Simulation summary

GGA-PBEsol predicts that AlGaIn₂P₄ in #156 has a lowest optical phonon at the zone centre (negative if imaginary) of 44.56 cm⁻¹.

MACE-MPA-0 (machine-learned potential) gives CaMgSSe in #38 a lowest optical phonon at the zone centre (negative if imaginary) of -130.8 cm⁻¹.

r2SCAN+rVV10 gives FeGeO₃ in #51 (at the lattice parameters of CuGeO₃) a lowest optical phonon at the zone centre (negative if imaginary) of -247.5 cm⁻¹.

LDA gives Al₃Zn in #187 a lowest optical phonon at the zone centre (negative if imaginary) of 43.62 cm⁻¹.

SevenNet-0 (machine-learned potential) gives Au₂BaLaSn₂ in #164 a lowest optical phonon at the zone centre (negative if imaginary) of 14.99 cm⁻¹.

HSE gives hexagonal CW a lowest optical phonon at the zone centre (negative if imaginary) of 593.3 cm⁻¹.

PET-MAD-S 1.6 (machine-learned potential) gives Al5P2AsSb2 in R3m a lowest optical phonon at the zone centre (negative if imaginary) of 42.92 cm⁻¹, a mean lattice thermal conductivity at 300 K of 26.09 W/(m K), a lattice thermal conductivity across the c axis at 300 K of 32.10 W/(m K) and a mean lattice thermal conductivity at 300 K with a single isotope of each element of 26.37 W/(m K).

PET-MAD-S 1.6 (machine-learned potential) gives LiZrCu4 in F-43m (+3% shear strain between [110] and [001]) a lowest optical phonon at the zone centre (negative if imaginary) of 117.9 cm⁻¹.

HSE gives AuNi₃Sn₂ in #164 a lowest optical phonon at the zone centre (negative if imaginary) of 62.50 cm⁻¹.

MACE-MPA-0 (machine-learned potential) gives CSi₂Ti₆ in #189 a lowest optical phonon at the zone centre (negative if imaginary) of 120.6 cm⁻¹.

GGA-PBEsol predicts that AgSSeY in #156 (biaxially strained by +1% in the (0001) plane, cell otherwise fixed) has a lowest optical phonon at the zone centre (negative if imaginary) of 17.53 cm⁻¹, a mean electronic relative permittivity of 8.010, a long-wavelength refractive index (mean over directions) of 2.830 and a birefringence (extraordinary less ordinary index) of -0.071.

GGA-PBEsol predicts that GeIKO₆ in #149 (ε_[11̄00] = +1.2%, uniaxial) has a lowest optical phonon at the zone centre (negative if imaginary) of 102.5 cm⁻¹, a mean electronic relative permittivity of 3.152 and a long-wavelength refractive index (mean over directions) of 1.775.

HSE gives GaInY in #156 (remark: doubtful: it relaxed to a cell whose proportions differ from the given one's by over 8%) a lowest optical phonon at the zone centre (negative if imaginary) of 81.89 cm⁻¹.

r²SCAN gives Al₂InLi₃S₆ in #82 a lowest optical phonon at the zone centre (negative if imaginary) of 61.63 cm⁻¹, a mean electronic relative permittivity of 4.221, a long-wavelength refractive index (mean over directions) of 2.055 and a birefringence (extraordinary less ordinary index) of 0.046.

GGA-PBEsol gives BiILi₂O₆ in #225 a lowest optical phonon at the zone centre (negative if imaginary) of -216.2 cm⁻¹, a mean electronic relative permittivity of 5.391, a long-wavelength refractive index (mean over directions) of 2.322 and a birefringence (extraordinary less ordinary index) of 0.000.

GGA-PBEsol predicts that Al₄As₃P in #38 (pressure: 6 GPa) has a lowest optical phonon at the zone centre (negative if imaginary) of 60.25 cm⁻¹, a mean lattice thermal conductivity at 300 K of 37.27 W/(m K) and a mean lattice thermal conductivity at 300 K with a single isotope of each element of 37.27 W/(m K).